Simulation summary

## freestanding (101)-oriented HfO₂ thin film 8 cation layers thick, cut from the ferroelectric orthorhombic Pca2_1 phase, polar axis c, with 2 × (F⁻ added on the positive face and O replaced by F on the negative face) per 36 Å² cell
r²SCAN+rVV10 results
remark: not checked against measurements
energy of the parent bulk crystal relative to the bulk monoclinic (P21/c) phase: 44.8 meV per cation

## freestanding (001)-oriented ZrO₂ thin film 6 cation layers thick, cut from the ferroelectric orthorhombic Pca2_1 phase, polar axis c, in-plane lattice relaxed, with areas as cut, bare, faces named by its polarization as cut
HSE06 on r²SCAN+rVV10 geometries results
remark: not checked against measurements
energy of the parent bulk crystal relative to the bulk monoclinic (P21/c) phase: 62.7 meV per cation